Computed values

- La4FeGa3O12 (P-1): r2SCAN+U Pugh's ratio B/G 2.55, longitudinal sound velocity 6.31 km s⁻¹, transverse sound velocity 3.20 km s⁻¹, Debye sound velocity vD 3.59 km s⁻¹, characteristic Debye temperature Θ 468 K, theoretical minimum κL 1.4 W/(m K)
- HfRuIn5 (P4/mmm): r2SCAN meta-GGA ρλ along the worst axis 19.5 ×10⁻¹⁶ Ω m²
- La6Bi2ON (Fm-3m): r2SCAN+rVV10 minimum La–N interatomic distance 2.52 angstrom, minimum La–O interatomic distance 2.55 angstrom, minimum La–Bi interatomic distance 3.58 angstrom
- LiYI4 (P2/m): r2SCAN+rVV10 shifted to the HSE06 gap optical absorption edge at 1 μm⁻¹ (direct transitions only) 4.01 eV, calculated blueshift of the absorption onset from the bandgap 0.99 eV, optical absorption edge at 10 μm⁻¹ (direct transitions only) 4.23 eV, coefficient of direct absorption for 589 nm light 0.00 per μm, maximum theoretical PV efficiency for a 0.5-micrometer-thick absorber (direct absorption only) 1.4 %
- Sr3PuO6 (R-3): r2SCAN+U saturation magnetization 0.13 T
- Ag3IrCl8 (C222): r2SCAN+rVV10 magnetization M 0.00 μ_B/atom
- Nb2Pd5Pt5 (C2/m): r2SCAN meta-GGA optical dielectric constant (real part, 633 nm) 0.52, imaginary part of the dielectric constant at a wavelength of 633 nm 37
- GeCl2 (germanium(II) chloride) (C2/c): r2SCAN+rVV10 shifted to the HSE06 gap refractive index nb at 589 nm 2.08, refractive index (589 nm, nearly ⊥ bc plane) 2.19, refractive index at 6° from [001] at a wavelength of 589 nm 2.29
- Ir2S2BrCl (Pmm2): r2SCAN+rVV10 shifted to the HSE06 gap refractive index at 589 nm for light polarized along a 3.12, refractive index nb at 589 nm 6.45, nc(589 nm) 2.69
- CaGe(BO3)2 (R-3): r2SCAN meta-GGA r2SCAN band gap without spin-orbit coupling 5.50 eV
- Y6In2ON (Fm-3m): r2SCAN meta-GGA reflectance at 450 nm 56 %, reflectance at 550 nm 54 %, reflectance at 633 nm 61 %, reflectance at 650 nm 60 %
- SrRu2BP (I4mm): r2SCAN meta-GGA calculated VBM–CBM gap 0.00 eV